Compound  Symmetry  Functional  Calculated band gap [eV]  experiment
boron subphosphide (B6P)  #166  HSE06  3.21  band gap 3.3 eV (boron carbide type, 300 K, indirect, E perpendicular to c, optical absorption)